ωB97M-V/SMD//B3LYP-D4 with no outer waters predicts that the aqueous [Ge(C4H4O6)(H2O)] complex (distorted trigonal pyramidal, singlet, ligand bound by 1 alcohol O and 1 carboxyl O, protonated at alcohol O and carboxyl O; ligand, in any protonation state: L-tartrate) has a Wiberg bond order from Ge to the ligand's alcohol O of 0.73, a Wiberg bond order from Ge to the ligand's carboxyl O of 0.57 and a Wiberg bond order from Ge to water of 0.40.